Simulation summary

crystal; space group; case; method; remark; result
Zn3O(SO4)2 (zinc oxysulphate); P21/m; (001) facet; r2SCAN+rVV10; perhaps lowered by a distortion; surface energy 0.72 J/m²
half-Heusler TbNiBi; -; -; r2SCAN; -; bulk modulus 89 GPa
Cd2AlSbTe2; P3m1; -; r2SCAN+rVV10; -; magnetic moment 0.00 μB per atom
Nb4InC2As; P-6m2; -; r2SCAN; -; formation energy -0.63 eV per atom